H/Si(001)-(2×1) (fully covered apart from the reacting sites), band of the symmetric Ge-H stretch of GeH3 bonded to Ge (one mode per cell) at the reacting site after the step Ge2H6(g) → GeH3* + GeH3* (at neighbouring atoms of two dimers in one row (bare Si and bare Ge)), computational cell 2.4 nm² in area; DFT-PBEsol (remark: the product may have lower forms); mean bond distance of the stretching bonds: 1.537 Å
alpha-cristobalite SiO2(101) with mixed OSiMe3/OH termination (2.4 and 2.4 groups/nm², respectively), band of the O-H stretch of weakly hydrogen-bonded OH bonded to Si (one mode per cell), computational cell 1.6 nm² in area; rev-vdW-DF2 (remark: one of several forms of this termination); mean bond distance of the stretching bonds: 0.973 Å
β-phase Si3N4 (0001) surface with areal densities of 6.0 NH2/nm² and 6.0 NH/nm², band of the N-H stretch of NH bonded to two Si (one mode per cell) at the reacting site after the step N-HfCl3* + NH3 → N-HfCl2(NH2)* + HCl (earlier: HfCl4 binds at N-H and loses Cl as HCl), computational cell 1.5 nm² in area; rev-vdW-DF2 (remark: the product may have lower forms); mean bond distance of the stretching bonds: 1.026 Å